Simulation summary

When Hf₂YCsO₆ in P4̄, no. 81 is calculated with r2SCAN0, the formation energy from the elements is -3.5 eV per atom.

When SnZnCs₂Te₄ in Cc, no. 9 is calculated with r2SCAN+rVV10, the bulk modulus is 19 GPa.

When Ge2Se3 in Cmcm is calculated with r2SCAN+rVV10, the mass per unit volume is 4.55 g/cm³, the energy relative to competing phases is 28 meV per atom and the atomisation energy per atom is 3.48 eV per atom.

When Y₂O₂Te in P3̄m1, no. 164 is calculated with r2SCAN meta-GGA, the bulk modulus is 104 GPa.

We ran Boltzmann equation in r2SCAN+U+rVV10 on MnCl2 in Fd-3m (temperature: 300) and found that its average phonon linewidth-to-frequency ratio at 300 K from the Boltzmann transport equation with r2SCAN+U is 3.30 % and its relative contribution of phonon coherences to the lattice thermal conductivity at 300 K (BTE, r2SCAN+U) is 9.00 %.

We ran r2SCAN meta-GGA on Sn₂Mn₂LaSr in P4mm, no. 99 and found that its cell volume per atom is 27 Å³/atom.

When FeAgGe₂O₆ in C2/c, no. 15 is calculated with r2SCAN+U, the formation energy from the elements is -1.6 eV per atom.

When TaHf₂Sc₇N₁₀ in P2/m, no. 10 (double counting: following, bands: r2scan, kelvin: 600, wavelength: 633) is calculated with r2SCAN+DMFT at 600 K with no U on the anions, paramagnetic, the lowest plasmon energy (DMFT, best-conducting or mean polarization) is 2.24 eV.